DFT results

Within DFT-r2SCAN, tetragonal La9In2Al (space group P4/mmm, No. 123) is found to have a shear modulus of 21.5 GPa, a Young's modulus of 53.9 GPa, a Poisson ratio of 0.25, a density of 6.48 g/cm³, a hydrostatic bulk modulus of 36.4 GPa and a universal anisotropy index of 0.17.
Within r²SCAN+U, monoclinic Cs3NpCl8 (space group Cc, No. 9) is found to have a mean Bader charge (Cs) of 0.88 e, a mean Bader charge (Np) of 2.43 e and a mean Bader charge (Cl) of -0.64 e.
Rb3Y3PuO8 (space group R-3m) was studied in r²SCAN+U, where its formation energy equals -3.11 eV/atom.
VMo2Mn5B2 (space group P4/mbm) was studied in DFT-r2SCAN, where its electrons per atom (filled shells, B 2p) equals 2.7 and its band centre from the Fermi level (filled shells, B 2p) equals -4.15 eV.